{"compound": "layer of atomic O on the Si-terminated PtSi(011) surface", "system": "axes b < a < c, 10.1 O atoms/nm²", "method": "BEEF-vdW on rescaled rev-vdW-DF2 geometries", "remark": "the same calculation in rev-vdW-DF2 missed its lab check on pure metals; metastable, as a structure with a displaced host atom lies over 1 eV lower", "mean adsorption energy per O atom (O taken from gaseous H2O minus H2, negative if exothermic) [eV]": 0.26}
{"compound": "nitrided SiO2/Si(110)", "system": "Si atom (bonded to 1 O at 1.61 Å, 1 N at 1.78 Å and 2 Si at 2.32 to 2.40 Å; 1.8 Å from the defect's centre; 0.7 Å into the Si from the interface) at an N dangling bond (backed by two Si) (charge +1; 0.2 Å into the Si from the interface) in a stack", "method": "hybrid DFT (HSE06)", "remark": "one small model of the interface; the defect has rebonded away from its first site", "q_IAO(Si) in the ground state [e]": 0.90}
{"compound": "gas-phase dissociation HfCpCl⁺ → HfCl + Cp⁺", "method": "ωB97M-V//ωB97X-D3(BJ)", "remark": "not checked against measurements", "0 K dissociation energy [eV]": 6.38}
{"compound": "binding of the NCS⁻ anion to [Cu(H2O)6]²⁺ yielding [Cu(NCS)(H2O)5]⁺ + H2O in water", "system": "ligand, in any protonation state: thiocyanate", "method": "PBE0-D3(BJ)/SMD//B3LYP-D4 with no outer waters", "remark": "the same calculation in ωB97M-V/SMD missed its lab check; the method's mean absolute error on like measurements is 8.8 log units", "log10 of the complex formation constant at 25 °C": 9.0}
{"compound": "substitutional Br on the Ta site 3.3 Å below the N-terminated ε-TaN(10-11) surface", "method": "RPBE on rescaled rev-vdW-DF2 geometries", "remark": "the same calculation in rev-vdW-DF2 missed its lab check on pure metals", "Br_Ta defect formation energy with chemical potentials fixed by gas-phase HBr minus ½ H2 for Br and the elemental solid for Ta [eV]": 7.20}
{"compound": "atomic O on the Ni-terminated δ-Ni2Si(100) surface", "system": "axes b < a < c, the most weakly bound atom of an adsorbed layer of 5.7 O atoms/nm² (3 per cell), with the others left on the surface, most stable site", "method": "rev-vdW-DF2", "remark": "metastable, as a structure with a displaced host atom lies lower", "h_O above the clean-surface top atomic plane [angstrom]": 0.66, "nearest O–Si separation [angstrom]": 1.62, "nearest O–Ni separation [angstrom]": 1.87, "minimum separation between this O and the remaining O adatoms [angstrom]": 3.63, "net Bader charge of O [e]": -1.26}
{"compound": "gaseous Pb(OH)4⁺", "system": "doublet, cation of: tetrahydroxolead", "method": "ωB97X-D3(BJ)", "shortest distance from the central lead atom to a ligand oxygen atom [angstrom]": 1.989, "longest center-to-ligand Pb–O distance [angstrom]": 2.423, "smallest oxygen–lead–oxygen angle [degrees]": 91, "largest oxygen–lead–oxygen bond angle [degrees]": 122}
{"compound": "amorphous InGaZnO4 of low density (5.53 g/cm³)", "system": "O atom (neighbours Ga at 1.82 Å (which has 4 O), Zn at 1.86 Å (4 O), Zn at 1.99 Å (3 O); 2.78 Å from the defect) at interstitial H (charge -1; as H on metal; nearest metals Zn at 1.7 Å, Zn at 1.7 Å, Ga at 3.3 Å, Zn at 3.5 Å and In at 3.7 Å)", "method": "DFT (r2SCAN)", "remark": "such values missed their lab check; a learned potential made the glass; usually not the lowest form at this charge", "oxygen-17 quadrupolar coupling C_Q [MHz]": 4.53, "ηQ": 0.06}